First-principles data

When Al at the Σ7 (321)[-111] symmetric tilt grain boundary in bcc Mo (one solute atom per 0.93 nm²) is calculated with r2SCAN meta-GGA (remark: this method missed its lab check), the solute binding energy at the most stable site relative to a substitutional site in bulk Mo, negative if bound is -0.41 eV.